Calculated properties

otherwise hydrogen-covered silicon (111) surface, reaction Ge2H6(g) → Ge2H5* + H* (dissociative adsorption) at two neighbouring top atoms (bare Si and bare Si), 1.15 nm² cell by transition-state theory on r2SCAN+rVV10 (remark: this method missed its lab check on barriers) → log10 of the rate constant of crossing the barrier in s⁻¹ (from the adsorbed state, 800 °C) 11.7, log10 of the rate constant of crossing the barrier in s⁻¹ (from the adsorbed state, 1000 °C) 11.8
unpassivated, adsorbate-free Si(001) surface, 2×1, reaction C2H4(g) → C2H4* (addition to dangling bonds; one C atom bonds to each site) at neighbouring atoms of two dimers in one row (bare Ge and bare Ge), 2.36 nm² cell by transition-state theory on rev-vdW-DF2//r2SCAN+rVV10 (remark: r2SCAN+rVV10 missed its lab check on barriers; a state with two lone dangling bonds may have a lower, spin-polarized form) → log10 of the rate constant of crossing the barrier in s⁻¹ (from the adsorbed state, 800 °C) 11.5, log10 of the rate constant of crossing the barrier in s⁻¹ (from the adsorbed state, 1000 °C) 11.6
β-phase Si3N4 (0001) surface functionalized with NH2 at 6.0 groups/nm² and NH at 6.0 groups/nm², etch step (*N)2(*NH)Si(OH) + HF(g) + H2O(g) → (*N)2(*NH)SiF + H2O(g) + H2O(g) (HF replacing OH, with H2O as the proton's relay), 1.50 nm² cell by transition-state theory on r2SCAN+rVV10 (remark: this method missed its lab check on barriers; a higher saddle may lie on the way) → log10 of the rate constant of crossing the barrier in s⁻¹ (from the adsorbed state, 25 °C) -15.1, log10 of the rate constant of crossing the barrier in s⁻¹ (from the adsorbed state, 250 °C) -3.8, log10 of the rate constant of crossing the barrier in s⁻¹ (from the adsorbed state, 600 °C) 2.2
hydroxylated β-Ga2O3(010) surface (5.8 terminal OH nm⁻², 5.8 bridging OH nm⁻²), reaction O-H* + ZnCl2 → O-ZnCl* + HCl (first ligand exchange), 1.37 nm² cell by transition-state theory on HSE06-D3(BJ)//r2SCAN+rVV10 (remark: r2SCAN+rVV10 missed its lab check on barriers; a higher saddle may lie on the way; a lower path may exist; the saddle covers only a later part of the step) → log10 of the rate constant of crossing the barrier in s⁻¹ (from the start of the path, 100 °C) -0.9, log10 of the rate constant of crossing the barrier in s⁻¹ (from the start of the path, 200 °C) 2.1, log10 of the rate constant of crossing the barrier in s⁻¹ (from the start of the path, 300 °C) 4.0, log10 of the rate constant of crossing the barrier in s⁻¹ (from the start of the path, 400 °C) 5.4
amorphous SiO2 slab carrying 4.1 F atoms per nm² of surface, etch step (*O)SiF3 + HF(g) + HF(g) → *OH + HF(g) + SiF4(g) (HF breaking the last Si-O back bond, with a second HF as the proton's relay; once the site has reacted with 1 HF), at the Si that starts bonded to F at 1.56, F at 1.57, F at 1.57 and O at 1.61 Å, whose 1.61 Å bond breaks, 1.45 nm² cell by transition-state theory on rev-vdW-DF2//r2SCAN+rVV10 (remark: r2SCAN+rVV10 missed its lab check on barriers; one patch of a glass that a learned potential made; one site of one small amorphous model; the surface is metastable, as it has a lower form) → log10 of the rate constant of crossing the barrier in s⁻¹ (from the adsorbed state, 25 °C) 1.8, log10 of the rate constant of crossing the barrier in s⁻¹ (from the adsorbed state, 250 °C) 5.7, log10 of the rate constant of crossing the barrier in s⁻¹ (from the adsorbed state, 600 °C) 7.7
otherwise clean Ge(001)-2×1 under −3.0% in-plane strain, reaction SiH2* → SiH* + H* (decomposition of an adsorbed fragment; the group's H moves to a surface Ge atom that is two bonds from its site) bridging the two atoms of one dimer (Ge and Ge), 2.41 nm² cell by transition-state theory on r2SCAN+rVV10 (remark: this method missed its lab check on barriers; the surface rearranged as it relaxed) → log10 of the rate constant of crossing the barrier in s⁻¹ (300 °C) 1.3, log10 of the rate constant of crossing the barrier in s⁻¹ (400 °C) 3.0, log10 of the rate constant of crossing the barrier in s⁻¹ (500 °C) 4.3
hydroxylated anatase TiO2(001) with 4.7×10¹⁴ cm⁻² terminal OH groups, reaction O-TiCl3* + H2O → O-TiCl2(OH)* + HCl (co-reactant's ligand exchange; following O-H* + TiCl4 → O-TiCl3* + HCl; the grafted Ti is bonded to one O and one OH of the surface), 1.28 nm² cell by transition-state theory on r2SCAN+rVV10 (remark: this method missed its lab check on barriers; a higher saddle may lie on the way; the barrier may be largely the molecule's release from another site) → log10 of the rate constant of crossing the barrier in s⁻¹ (from the adsorbed state, 400 °C) 5.5
stepped H-terminated 4H-SiC(000-1) surface with bilayer-high steps, reaction H* + H* → H2(g) (recombinative desorption) at an atom of a step's edge and a top atom bonded to it (Si-H and C-H), 2.62 nm² cell by transition-state theory on ωB97M-V//r2SCAN+rVV10 (remark: r2SCAN+rVV10 missed its lab check on barriers) → log10 of the rate constant of crossing the barrier in s⁻¹ (1100 °C) 0.6, log10 of the rate constant of crossing the barrier in s⁻¹ (1350 °C) 2.7, log10 of the rate constant of crossing the barrier in s⁻¹ (1600 °C) 4.1